Simulation summary

NaO (sodium peroxide) (space group Cmce)
functional: DFT-PBE
shear modulus: 24 GPa
Young's modulus: 61 GPa

ZnNaP (space group Pnma)
functional: LAK
density: 3.71 g/cm³
energy above competing phases: 34 meV/atom

LaRhZn2 (space group Pnma), no spin
functional: DFT-r2SCAN
energy of formation: -0.63 eV/atom

ReSrO3 (space group Pnma)
functional: r2SCAN with spin-orbit coupling
canting angle: 0.00 °
weak moment per magnetic atom: 0.000 μB

LiMgBO3 (lithium magnesium borate) (space group C2/c)
functional: PBE0
calculated least direct gap: 7.54 eV
density: 2.63 g/cm³
energy above competing phases: -14 meV/atom

Mo3W3K2Se6 (space group P-6)
functional: DFT-r2SCAN
net moment: 0.00 μB/atom

BaNaP (space group P-62m)
functional: LAK
density: 3.68 g/cm³
energy above competing phases: -67 meV/atom

NdLiO2 (space group Pmmn)
functional: DFT-r2SCAN
density: 6.09 g/cm³

Pt4Eu3Ca (space group Pmm2)
functional: r2SCAN+U
energy of the trivalent state above the divalent one: 0.31 eV per ion
shrinkage in volume from the divalent to the trivalent state: 6.3 %

triclinic CuWO4 (space group P-1)
functional: DFT-r2SCAN
spin polarisation of a current along its best direction: 0.0 %
largest altermagnetic splitting: 0.00 eV
mean altermagnetic splitting: 0.000 eV

ScCuSrSe3 (space group Cmcm)
functional: DFT-HSE06
energy of formation: -1.67 eV/atom

BeP2N4 (space group Fd-3m)
functional: DFT-HSE06
calculated band gap: 5.02 eV